DFT results

At the r2SCAN level, Si (silicon) in No. 227 (under (110)[001] shear, all other stress components relaxed) shows a Si–Si distance for the most elongated Si–Si neighbor pair under 17.5% shear strain of 2.473 angstrom, a Si–Si distance for the most elongated Si–Si neighbor pair under 21% shear strain of 2.497 angstrom, a Si–Si distance for the most elongated Si–Si neighbor pair under 24.5% shear strain of 2.518 angstrom, a Si–Si distance for the most elongated Si–Si neighbor pair under 28% shear strain of 2.548 angstrom, a Si–Si distance for the most elongated Si–Si neighbor pair under 31.5% shear strain of 2.583 angstrom and a Si–Si distance for the most elongated Si–Si neighbor pair under 33.2% shear strain of 2.601 angstrom.